r²SCAN's bands fitted to HSE06's (with spin-orbit coupling) predicts that Cl₂SiY₂ [R3̄m, No. 166] (temperature: 600, bands: hse06, carriers: electrons, doping: 20) has a band gap of the bands used, in HSE06 with spin-orbit coupling of 0.34 eV.
r2SCAN meta-GGA predicts that GaInPt [F4̄3m, No. 216] has a share of sunlight that a flat surface absorbs of 24 %, a plasmonic quality −ε1/ε2 at 633 nm of 2.15, a reflectance at 633 nm of 80 % and a transmittance of daylight through a film 10 nm thick of 51 %.